rev-vdW-DF2 run on α-cristobalite SiO2(101) with 4.9 single silanols per nm², band of the symmetric C-H stretch of CH3 bonded to Si (3 modes per cell) at the reacting site after the step O-H* + SiMe3(NMe2) → O-SiMe3* + HNMe2, 1.6 nm² cell (remark: not checked against measurements; the product may have lower forms) finished: I_IR per cell (E ⊥ surface) = 1.7 km/mol